Calculated properties

Crystal, Case, Method, Remark, "F 1s BE (vs. E_vac of the adsorbate-free surface, one-point calibration to experiment) [eV]"
amorphous HfO2 with 6.7 F atoms/nm², "surface F atom (bonded to Hf; 1.7 Å below the adsorbate-free surface's top heavy atom) beside intact adsorbed PH3, coverage 0.84 per nm²", HSE06 ΔSCF on r2SCAN+rVV10 geometries, "its lab check passed, but had no case like this; one small patch, and a learned potential made the glass; the surface is metastable, as it has a lower form; a bond of the surface opens", 690.32